crystal; case; functional; remark; workfunction [eV]
NbNI; 2D sheet, double layer, interlayer rotation 180°, I at the N top site; PBE+D3(BJ); -; 3.65
Cd₂PCl; 2D sheet, double layer, interlayer rotation 180°, Cd at the Cl top site; r²SCAN+D3(BJ); doubtful; 4.52
GaSb; 2D sheet, parallel-stacked bilayer, Sb on top of Ga; rev-vdW-DF2; -; 4.53
TaS2; sheet, two layers, parallel, S over a deeper S; rev-vdW-DF2; -; 5.30
GeSb2Te4; sheet, two layers, parallel, Te over Te; DFT-PBE; doubtful; 3.90
C; 2D sheet, two monolayers in the same orientation, carbon above carbon; MS2; doubtful; 4.05
GeSSe; sheet; DFT (LDA); doubtful; 5.66
Zn₂AsBr; 2D sheet, parallel-stacked bilayer, Br on top of As; PBE+D3(BJ); doubtful; 4.18
InScSTe₂; 2D sheet, double layer, interlayer rotation 180°, S at the In top site; PBE+D3(BJ); doubtful; 4.60
SrPbPI; 2D sheet, parallel-stacked bilayer, Pb on top of I; rev-vdW-DF2; doubtful; 6.20
IrO₂; 2D sheet, 180°-twisted bilayer, O-on-O stacking; rev-vdW-DF2; -; 6.70
SiTe₂; 2D sheet, 2L, θ = 0°, Te aligned over a deeper Te atom; PBE+D3(BJ); -; 4.72